Within GGA-PBEsol, tetragonal ZnGa₂SiP₄ (I4̄2m) is found to have a formation energy per atom of -0.36 eV/atom.